Calculated properties

* MgGeZnSe3 (P3m1), at 1 GPa: r2SCAN theoretical electronic band gap 0.22 eV
* orthorhombic Al1 Ga1 O2 Sc6 (Fmmm, #69), -1% [010] uniaxial strain: MACE-MPA-0 (machine-learned potential) E(ε) − E(0) 0.695 meV per atom, uniaxial stress σ (positive in tension) -1.294 GPa
* trigonal Pb2 S1 Sn4 Te5 (P3m1, #156), -1.5% [11-20] uniaxial strain: HSE06 (remark: doubtful: the cells may differ in a second way, such as a distortion that only some of them made, so their differences needn't come from the stated change) theoretical electronic band gap 0.43 eV
* monoclinic Rb4 Se1 Te3 (Pm, #6), (001) biaxial strain, ε = -1.5%: HSE06 theoretical smallest valence-to-conduction band gap at the same k-point 1.695 eV, hole effective mass mh* harmonically averaged over directions 0.656 m₀, E(ε) − E(0) 1.231 meV per atom, mean in-plane stress σ∥ (positive = tensile) -0.337 GPa